compound  symmetry  case  theory  result
beta-tellurium monoiodide  -  -  r2SCAN with spin–orbit coupling  valence-band spin splitting 0.00 meV; valence-band spin-splitting constant 0.00 eV Å; conduction-electron spin splitting 0.00 meV; CB spin-splitting coefficient α 0.00 eV Å
Fe6RhIr  P4/mmm  -  r2SCAN with spin–orbit coupling  magnetocrystalline anisotropy K -2.28 MJ/m³; magnetic anisotropy energy (MAE) -0.24 meV per magnetic atom; spin contribution to the magnetization 2.20 T
Pd2CuIn  Fm-3m  -  r2SCAN  E_form -0.42 eV atom⁻¹
Sr5PtAu  P21/m  -  r2SCAN  Sr 4d partial density of states at the Fermi level per eV per Sr atom 0.71; Pt 5d partial density of states at the Fermi level per eV per Pt atom 0.091; Au 5d partial density of states at the Fermi level per eV per Au atom 0.038
K4US5  I4  -  r2SCAN+rVV10  E_above_hull 62 meV per atom; E_coh 3.98 eV atom⁻¹; D_calc 3.25 g cm⁻³; formation energy with SOC -1.485 eV atom⁻¹
MgRhSn  P-62m  -  r2SCAN  elastic modulus c11 187 GPa; elastic modulus c12 104 GPa; elastic modulus c13 85.9 GPa; elastic modulus c33 102 GPa; elastic modulus c44 51.4 GPa
CaUP2  R-3m  -  r2SCAN  EFG tensor eigenvalue Vzz for Ca -0.71 ×10²¹ V/m²; asymmetry parameter η of the Ca EFG tensor 0.10; magnitude of CQ(Ca) 0.703 MHz; highest nuclear quadrupole resonance frequency of calcium 0.151 MHz; EFG tensor eigenvalue Vzz for P 0.52 ×10²¹ V/m²; asymmetry parameter η of the P EFG tensor 0.00
CsAgAlF6  Pnma  -  r2SCAN  spacing between the uppermost valence band and the next one of like spin 0.00 eV
FeSnF4  C2/c  -  r2SCAN+U  conduction-band density-of-states effective mass 1.7 m₀; Nc at 300 K 5.4e+19 cm⁻³; CB1–CB2 separation within the CBM spin channel 0.00 eV; effective hole mass 7.6 m₀; hole DOS mass mdh 6.0 m₀; valence band effective density of states Nv at 300 K 3.7e+20 cm⁻³
RbU(PO4)2  P-3m1  -  r2SCAN+U  mean Rb Bader volume 28.4 Å^3; mean U Bader volume 15.6 Å^3; mean P Bader volume 3.0 Å^3; mean O Bader volume 18.1 Å^3
SrInSnBi  Pmmm  -  r2SCAN+rVV10  interband ε2 at 0.5 eV 84; interband ε2 at 0.75 eV 55; interband ε2 at 1 eV 48; interband ε2 at 1.25 eV 34; interband ε2 at 1.5 eV 27; interband ε2 at 2 eV 19
K3Ba2US6  C2/m  -  r2SCAN+rVV10  absolute value of the spin moment μS at the U site (SOC included) 1.10 μB
Cr2(PO4)3  R-3c  -  r2SCAN+U  volume 12.5 Å³/atom
LiSb3O4Br2  Amm2  -  r2SCAN  conduction-band density-of-states effective mass 0.63 m₀; Nc at 300 K 1.3e+19 cm⁻³; spacing of the two lowest CBs 0.37 eV; effective hole mass 1.0 m₀; hole DOS mass mdh 1.9 m₀; valence band effective density of states Nv at 300 K 6.5e+19 cm⁻³
La4Zr3O12  P-1  -  r2SCAN shifted to the HSE06 gap  RI at 589 nm (vibration direction 48° from b) 2.04; refractive index n for 589 nm light polarised at 35° to the c axis 2.07; RI at 589 nm (vibration direction 44° from b) 2.09
lutetium (Lu)  R-3m  -  r2SCAN  average net Bader charge per Lu atom 0.01 e
SbTeCl  P63mc  -  r2SCAN+rVV10  EFG tensor eigenvalue Vzz for Cl 1.26 ×10²¹ V/m²; asymmetry parameter η of the Cl EFG tensor 0.00; magnitude of CQ(Cl) 2.49 MHz; highest nuclear quadrupole resonance frequency of chlorine 1.25 MHz
C18H13Cl2NO3  P-1  -  r2SCAN+rVV10 shifted to the HSE06 gap  589 nm refractive index along an indicatrix axis inclined at 35° to a 1.62; RI at 589 nm (vibration direction 20° from b) 1.96; refractive index n for 589 nm light polarised at 38° to the c axis 2.12
Ca2Ir3ZnGa4  P-4m2  Mössbauer hyperfine parameters of 193Ir  r2SCAN  ⟨δ⟩ relative to Ir metal 0.90 mm/s
Pb2HIO6  P1  -  r2SCAN with spin–orbit coupling  valence-band spin splitting 2 meV; valence-band spin-splitting constant 0.21 eV Å; conduction-electron spin splitting 0.00 meV
YScSeS  R3m  -  r2SCAN  interband ε2 at 3 eV 3.4; interband ε2 at 5 eV 5.9
nickel cobalt cyclotetraphosphate (NiCoP4O12)  C2/c  -  r2SCAN+U  elastic modulus c44 65.9 GPa; elastic modulus c55 42.3 GPa; elastic modulus c66 44.7 GPa; elastic modulus c15 2.8 GPa; elastic modulus c25 -4.9 GPa; elastic modulus c35 1.0 GPa
TbRhSi3  I4mm  -  r2SCAN  B0 131 GPa
La5Ag2Si2  Cmce  -  r2SCAN  closest Si–Si contact distance 2.49 Å; shortest La–Si bond length 3.19 Å; shortest La–Ag bond length 3.20 Å